First-principles data

Formula	Symmetry	Case	Functional	Remark	Energy per atom referenced to the Imm2 atomic arrangement [meV per atom]
NbVN₂	Pmm2	-	PET-OMat-S (machine-learned potential)	-	18.27
SnPb₂STe₂	C2/m	Immm ordering	r²SCAN	-	9.851
Cd₃S₂Te	Cm	P1 ordering	HSE	-	11.38
Ge₂SnSSe₂	C2	C2 ordering, 56% unlike pairs	OFR2	doubtful: it includes the strain energy of another functional's geometry	-4.866
CsRbCd₂SbAs	P4mm	-	DFT-LDA	doubtful: it includes the strain energy of another functional's geometry	4.077
MgCd2Zn2O5	P1	Cm order	r²SCAN	-	6.246
Na3BrI2	Cc	-	GGA-PBEsol	-	-0.589
CsTlTcFCl₅	P4₂mc	-	HISS	doubtful: it includes the strain energy of another functional's geometry	-1.428
Cd₂HgMg₂S₄Se	C2	C2 ordering, 56% unlike pairs	GGA-PBEsol	-	1.247